Formula  Space group  Method  Linear-in-k spin-splitting parameter of the conduction band edge from HSE06 [eV Å]  HSE06 overall share of conduction-band-edge spins along a single axis [%]  HSE06 lowest direct band gap minus fundamental band gap, both including spin–orbit coupling [eV]  HSE06 overall share of valence-band-edge spins along a single axis [%]  Valley splitting at the valence band maximum (HSE06) [meV]  Rashba character of the spin texture around the conduction band minimum in HSE06 [%]
Pb3AsF3  P3m1  HSE06 with spin-orbit coupling  0.69  50  0.26  50  0.000  48
BiPb2TlAsF5  P3m1  HSE06 with spin-orbit coupling  2.42  50  0.00  50  0.000  100